Computed values

InBN2 (space group Cm) by DFT (r2SCAN) → E_form -0.03 eV atom⁻¹
Au2B3 (space group P6_3/mmc, hexagonal) by MS2 (remark: doubtful: it includes the strain energy of another functional's geometry) → E_form 0.69 eV atom⁻¹
HfZrN2 (space group P-6m2, hexagonal), P-6m2 ordering, 17% unlike pairs by PET-MAD-S 1.6 (machine-learned potential) → E_form -1.94 eV atom⁻¹
CsRbGeI6 (space group F-43m, cubic) by PET-OMat-S (machine-learned potential) → E_form -0.90 eV atom⁻¹